| crystal | system | method | result |
|---|---|---|---|
| [WO2F2(OH)2]2- in aqueous media | distorted octahedral coordination, spin singlet | ωB97M-V/SMD//B3LYP-D4 with no outer waters | q_IAO(W) 2.11 e; mean IAO charge of the coordinated fluorine atoms -0.71 e; IAO charge q(O_oxo), mean per ligand -0.82 e; IAO charge per coordinated OH group (avg.) -0.52 e; max q_IAO(H) 0.387 e |
| [WO2Cl(OH)3]2- in aqueous media | distorted octahedral coordination, spin singlet | ωB97M-V/SMD//B3LYP-D4 with no outer waters | q_IAO(W) 2.02 e; intrinsic atomic orbital (IAO) partial charge of the Cl ligand -0.80 e; IAO charge per coordinated OH group (avg.) -0.54 e; IAO charge q(O_oxo), mean per ligand -0.80 e; max q_IAO(H) 0.386 e |
| [WOCl(OH)2(H2O)2] in water | spin doublet, distorted octahedral coordination | ωB97M-V/SMD//B3LYP-D4 with no outer waters | q_IAO(W) 1.80 e; intrinsic atomic orbital (IAO) partial charge of the Cl ligand -0.56 e; IAO charge per coordinated H2O (avg.) 0.17 e; IAO charge per coordinated OH group (avg.) -0.45 e; net charge on the oxo O atom from IAO population analysis -0.67 e; max q_IAO(H) 0.448 e |
| [WO(C6H4O2)(OH)2(H2O)] in water | distorted octahedral, singlet, ligand bound by 2 phenolic O; ligand, in any protonation state: catecholate | ωB97M-V/SMD//B3LYP-D4 with no outer waters | q_IAO(W) 2.12 e; intrinsic atomic orbital charge on the catecholate ligand -0.96 e; IAO charge per coordinated OH group (avg.) -0.34 e; net charge on the oxo O atom from IAO population analysis -0.62 e; net charge of the inner-sphere water molecule in the intrinsic atomic orbital basis 0.13 e; max q_IAO(H) 0.436 e |
| [WO(C4H4O5)(OH)2] in water | distorted octahedral, singlet, ligand bound by 1 alcohol O and 2 carboxyl O, protonated at carboxyl O; ligand, in any protonation state: L-malate | ωB97M-V/SMD//B3LYP-D4 with no outer waters | q_IAO(W) 2.12 e; intrinsic atomic orbital charge on the L-malate ligand -0.87 e; IAO charge per coordinated OH group (avg.) -0.33 e; net charge on the oxo O atom from IAO population analysis -0.60 e; max q_IAO(H) 0.441 e |
| aqueous [WO(HO2)(H2O2)(O2)(OH)] | roughly pentagonal bipyramidal, singlet, ligand bound by 3 O and 2 OH, protonated at O and coordinated O ×2; ligand, in any protonation state: peroxide | ωB97M-V/SMD//B3LYP-D4 with no outer waters | q_IAO(W) 2.09 e; IAO fragment charge of the H2O2 ligand 0.15 e; IAO fragment charge of the HO2 ligand -0.36 e; IAO fragment charge of the O2 ligand -0.88 e; net charge on the oxo O atom from IAO population analysis -0.60 e; sum of IAO atomic charges over the OH ligand -0.39 e |
| aqueous [WO2(C2H4O2)2(OH)2] | distorted octahedral, singlet, ligand bound by 2 carboxyl O, protonated at carboxyl O ×2; ligand, in any protonation state: acetate | ωB97M-V/SMD//B3LYP-D4 with no outer waters | q_IAO(W) 2.06 e; mean intrinsic atomic orbital charge per acetate ligand 0.05 e; IAO charge per coordinated OH group (avg.) -0.39 e; IAO charge q(O_oxo), mean per ligand -0.69 e; max q_IAO(H) 0.422 e |